First-principles data

formula; space group; system; theory; remark; mean density of states in a window of roughly ±0.4 eV centred on EF [states/eV per atom]
Zn2Ag2Sr3P4; P-3m1; -; DFT-HSE06; -; 0.020
ordered HfPtSe1.5Te2.5; P1; -; vdW-DF2; -; 0.216
Ge2BiGaTe5; R3m; neutral Bi vacancy, 36-atom cell; rVV10; doubtful; 0.531
Mo3Ti5; Pmm2; Ta incorporated on the Ti sublattice (site 1 of 4), 1 in 20; DFT-HSE06; -; 0.942
Cr2RhN; P-6m2; neutral N vacancy, 36-atom cell; r²SCAN+rVV10; -; 0.915
MgRh3In2; P-3m1; -; DFT-HSE06; -; 0.234
YRhPt; Imma; neutral Rh-on-Pt antisite, 36-atom cell; HISS; -; 0.591
MgAu5Bi; P4/mmm; neutral Au vacancy (10-fold site), 28-atom cell; DFT-r2SCAN; -; 0.366